Simulation summary

The copper–indium complex (Cu$_{i}$–In$_{Hf}$) in monoclinic hafnium(IV) oxide (charge 0, atom: O with 1 Cu at 2.05 Å, 3 Hf at 2.18 to 2.28 Å and 1 In at 2.31 Å, 2.1 Å from the defect) was studied in r2SCAN ΔSCF (remark: such values missed their lab check), where its core-level O 1s binding-energy shift (relative to the same site in the perfect crystal) equals 0.08 eV, its core-level O 1s binding-energy shift (relative to the mean over O's sites in the perfect crystal) equals 0.32 eV, its initial-state part of the O 1s shift (relative to the same site in the perfect crystal) equals 0.32 eV and its final-state (screening) part of the O 1s shift (relative to the same site in the perfect crystal) equals -0.24 eV.